Simulation summary

| compound | symmetry | system | method | remark | ⁵³Cr isotropic hyperfine parameter a [MHz] | anisotropic hyperfine constant b of ⁵³Cr (A∥ = a + 2b) [MHz] |
|---|---|---|---|---|---|---|
| diamond cubic Si | Fd-3m | Zn on Si's site next to interstitial Cr, charge 0, spin 2, about Cs symmetry, nucleus: Cr with 1 Zn at 2.45 Å and 9 Si at 2.54 to 2.84 Å, part of the defect and with the most spin | HSE06 | transition-metal guests' couplings missed their lab check; the orbital term is left out, and may be large | 16.1 | -2.84 |